DFT results

clean (10-10)-oriented AlN surface, neutral Y atom on Al's site, 1.23 nm² cell
functional: r²SCAN+rVV10
remark: this method missed its lab check; includes a rearrangement of the surface
segregation energy from the sixth atomic layer to the third atomic layer (negative if favourable): -0.48 eV

ordered Sc0.125Al0.875N (Cm), Br dopant on a N site, an ordered alloy, on the 2a site with 4 Al neighbours at a mean 1.94 Å, in the growth that favours it most, with chemical potentials relative to the elements of -2.19 eV for Br and -3.05 eV for N
functional: r²SCAN with HSE06 band edges + a polaron self-interaction correction
remark: the host itself is unstable; the chemical potentials are unsure; not converged with the cell's size; not checked against measurements
formation energy with Fermi level at valence band top (charge +1): 1.82 eV